Simulation summary

1. Cs2RbTlO3 [C2/m, No. 12]: r²SCAN+rVV10 electron band mass 0.50 m0
2. Si2NCl5 [P21/c, No. 14]: r²SCAN+rVV10 electron band mass 0.67 m0
3. Pr2H2I3Br [P3m1, No. 156]: r²SCAN+rVV10 electron band mass 1.10 m0
4. InAl3Te4 [P63mc, No. 186]: r²SCAN+rVV10 electron band mass 0.41 m0
5. C14H16N2S4 [C2/c]: r²SCAN+rVV10 electron band mass 3.70 m0
6. CsTlGeOSe2 [C2/m]: r²SCAN+rVV10 electron band mass 0.76 m0
7. LiCa2LaSe4 [P2/m]: r²SCAN+rVV10 electron band mass 0.48 m0
8. Cs2CaFeI6 [C2/m, No. 12]: r²SCAN+U+rVV10 electron band mass 36.00 m0